compound  space group  method  remark  highest zone-center phonon frequency [cm-1]
Cd5S2Se2Te  I-4m2  Stillinger-Weber (force field)  without LO-TO splitting  365
Cu2Co  Fm-3m  DFT (PBE)  without LO-TO splitting  240
Ni3Ge2  P-6m2  DFT (PBEsol)  without LO-TO splitting  346
NbTa2N3  Imm2  MACE-MPA-0 (machine-learned potential)  without LO-TO splitting  550
ZnSn5O6  Pmm2  SevenNet-0+D3(BJ) (machine-learned potential)  without LO-TO splitting  440
AlGaInN3  Cm  DFT (PBEsol)  without LO-TO splitting  692
Hg5S2Se2Te  Imm2  Stillinger-Weber (force field)  without LO-TO splitting  339
SnZrS4  P2/m  SevenNet-0+D3(BJ) (machine-learned potential)  without LO-TO splitting  317